Computed values

crystal	space group	case	theory	band gap of the bands used, in HSE06 with spin-orbit coupling [eV]
Li5SrMgBi2Sb	R3m	temperature: 600, bands: hse06, carriers: holes, doping: 19	r2SCAN's bands fitted to HSE06's (with spin-orbit coupling)	0.61
MgSb2Te4	R-3m, #166	temperature: 300, bands: hse06, carriers: electrons, doping: 19	r2SCAN's bands fitted to HSE06's (with spin-orbit coupling)	0.49
ScSiSe3	R-3, #148	temperature: 600, bands: hse06, carriers: electrons, doping: 19	r2SCAN's bands fitted to HSE06's (with spin-orbit coupling)	2.02
Lu3Cu3Sb4	I-43d, #220	temperature: 600, bands: hse06, carriers: holes, doping: 19	r2SCAN's bands fitted to HSE06's (with spin-orbit coupling)	0.60